First-principles data

When AgAl2Se4 (I-4, no. 82) is calculated with r²SCAN+rVV10, the elastic stiffness constant C11 is 45.9 GPa, the elastic stiffness constant C12 is 32.5 GPa, the elastic stiffness constant C13 is 33.0 GPa, the elastic stiffness constant C33 is 39.7 GPa, the elastic stiffness constant C44 is 13.0 GPa and the elastic stiffness constant C66 is 11.8 GPa.
We ran r²SCAN+rVV10 on Y8InSb3Te4 (R-3m, no. 166) and found that its elastic stiffness constant C11 is 109 GPa, its elastic stiffness constant C12 is 32.7 GPa, its elastic stiffness constant C13 is 45.2 GPa, its elastic stiffness constant C33 is 94.2 GPa, its elastic stiffness constant C44 is 52.9 GPa and its elastic stiffness constant C14 is -19.8 GPa.
We ran r2SCAN on CaEu2Cu2O6 (C2/c) and found that its elastic stiffness constant C44 is 41.4 GPa, its elastic stiffness constant C55 is 32.7 GPa, its elastic stiffness constant C66 is 69.6 GPa, its elastic stiffness constant C15 is -5.6 GPa, its elastic stiffness constant C25 is -4.7 GPa and its elastic stiffness constant C35 is -3.0 GPa.
We ran r2SCAN on Hf3Ni2Au3 (P-62m, no. 189) and found that its elastic stiffness constant C11 is 266 GPa, its elastic stiffness constant C12 is 112 GPa, its elastic stiffness constant C13 is 131 GPa, its elastic stiffness constant C33 is 213 GPa and its elastic stiffness constant C44 is 59.1 GPa.
We ran r2SCAN on Mo2Ir5Pt (Amm2, no. 38) and found that its elastic stiffness constant C44 is 187 GPa, its elastic stiffness constant C55 is 138 GPa and its elastic stiffness constant C66 is 148 GPa.
We ran r²SCAN+rVV10 on C13H14N2O4 (P2_1, no. 4) and found that its elastic stiffness constant C44 is 4.8 GPa, its elastic stiffness constant C55 is 6.7 GPa, its elastic stiffness constant C66 is 4.8 GPa, its elastic stiffness constant C15 is 6.5 GPa, its elastic stiffness constant C25 is -1.3 GPa and its elastic stiffness constant C35 is 0.4 GPa.
When Sc2Pt3Zn2 (C2/m, no. 12) is calculated with r2SCAN, the elastic stiffness constant C46 is -3.5 GPa.
When V2O3F (Cmcm) is calculated with r²SCAN+U, the elastic stiffness constant C44 is 72.6 GPa, the elastic stiffness constant C55 is 75.1 GPa and the elastic stiffness constant C66 is 34.3 GPa.
We ran r²SCAN+U on Cu2CrF6 (Pnnm, no. 58) and found that its elastic stiffness constant C11 is 45.9 GPa, its elastic stiffness constant C12 is 24.6 GPa, its elastic stiffness constant C13 is 54.0 GPa, its elastic stiffness constant C22 is 82.4 GPa, its elastic stiffness constant C23 is 44.5 GPa and its elastic stiffness constant C33 is 139 GPa.
When Sr5Ti2N6 (P-1) is calculated with r2SCAN, the elastic stiffness constant C11 is 145 GPa, the elastic stiffness constant C12 is 48.8 GPa, the elastic stiffness constant C13 is 43.6 GPa, the elastic stiffness constant C22 is 158 GPa, the elastic stiffness constant C23 is 53.6 GPa and the elastic stiffness constant C33 is 128 GPa.
When Y3Pd4P4 (Immm, no. 71) is calculated with r2SCAN, the elastic stiffness constant C11 is 188 GPa, the elastic stiffness constant C12 is 150 GPa, the elastic stiffness constant C13 is 89.0 GPa, the elastic stiffness constant C22 is 128 GPa, the elastic stiffness constant C23 is 64.0 GPa and the elastic stiffness constant C33 is 239 GPa.
When K2SnSi3O9 (R3) is calculated with r2SCAN, the elastic stiffness constant C11 is 113 GPa, the elastic stiffness constant C12 is 25.6 GPa, the elastic stiffness constant C13 is 19.3 GPa, the elastic stiffness constant C33 is 93.4 GPa, the elastic stiffness constant C44 is 45.8 GPa and the elastic stiffness constant C14 is -6.2 GPa.
When CaLa2AlO (P4/mmm, no. 123) is calculated with r2SCAN, the elastic stiffness constant C11 is 133 GPa, the elastic stiffness constant C12 is 29.9 GPa, the elastic stiffness constant C13 is 40.7 GPa, the elastic stiffness constant C33 is 101 GPa, the elastic stiffness constant C44 is 47.1 GPa and the elastic stiffness constant C66 is 31.0 GPa.
We ran r2SCAN on AgRu(SO4)2 (C2/m) and found that its elastic stiffness constant C46 is 6.8 GPa.
We ran r2SCAN on MnFeB2 (Amm2, no. 38) and found that its elastic stiffness constant C44 is 200 GPa, its elastic stiffness constant C55 is 195 GPa and its elastic stiffness constant C66 is 215 GPa.
When BaPdAlSi2 (I-4m2, no. 119) is calculated with r2SCAN, the elastic stiffness constant C11 is 144 GPa, the elastic stiffness constant C12 is 55.6 GPa, the elastic stiffness constant C13 is 54.8 GPa, the elastic stiffness constant C33 is 120 GPa, the elastic stiffness constant C44 is 58.6 GPa and the elastic stiffness constant C66 is 43.3 GPa.
When Rh2SnTe (P2_1/c, no. 14) is calculated with r2SCAN, the elastic stiffness constant C46 is -1.8 GPa.
We ran r2SCAN on Mg2HfTiN4 (P2/m) and found that its elastic stiffness constant C44 is 120 GPa, its elastic stiffness constant C55 is 121 GPa, its elastic stiffness constant C66 is 191 GPa, its elastic stiffness constant C15 is 26.3 GPa, its elastic stiffness constant C25 is -27.2 GPa and its elastic stiffness constant C35 is -0.4 GPa.
We ran r²SCAN+rVV10 on C12H8MnN6O5 (P-1, no. 2) and found that its elastic stiffness constant C44 is 17.2 GPa, its elastic stiffness constant C55 is 29.1 GPa, its elastic stiffness constant C66 is 11.6 GPa, its elastic stiffness constant C14 is 3.4 GPa, its elastic stiffness constant C15 is 9.0 GPa and its elastic stiffness constant C16 is -8.1 GPa.
When Ni3GeB (P6_3/mmc, no. 194) is calculated with r2SCAN, the elastic stiffness constant C11 is 272 GPa, the elastic stiffness constant C12 is 155 GPa, the elastic stiffness constant C13 is 162 GPa, the elastic stiffness constant C33 is 344 GPa and the elastic stiffness constant C44 is 108 GPa.
We ran r²SCAN+rVV10 on C8H21NO4S (P-1) and found that its elastic stiffness constant C24 is -1.3 GPa, its elastic stiffness constant C25 is -0.1 GPa, its elastic stiffness constant C26 is 2.9 GPa, its elastic stiffness constant C34 is 5.6 GPa, its elastic stiffness constant C35 is -0.2 GPa and its elastic stiffness constant C36 is -1.0 GPa.
We ran r2SCAN on CrWN2 (Amm2, no. 38) and found that its elastic stiffness constant C44 is 155 GPa, its elastic stiffness constant C55 is 24.1 GPa and its elastic stiffness constant C66 is 235 GPa.
We ran r²SCAN+rVV10 on C4H8CdO6 (P2_1/c, no. 14) and found that its elastic stiffness constant C11 is 53.0 GPa, its elastic stiffness constant C12 is 28.0 GPa, its elastic stiffness constant C13 is 24.2 GPa, its elastic stiffness constant C22 is 40.3 GPa, its elastic stiffness constant C23 is 14.9 GPa and its elastic stiffness constant C33 is 27.6 GPa.
We ran r2SCAN on BiCu3Se4 (Pmn2_1, no. 31) and found that its elastic stiffness constant C11 is 85.5 GPa, its elastic stiffness constant C12 is 52.7 GPa, its elastic stiffness constant C13 is 50.5 GPa, its elastic stiffness constant C22 is 81.9 GPa, its elastic stiffness constant C23 is 49.1 GPa and its elastic stiffness constant C33 is 99.0 GPa.